Simulation summary

Nb3WTi2C6 (P-3m1) by DFT-r2SCAN => formation energy -0.7 eV atom⁻¹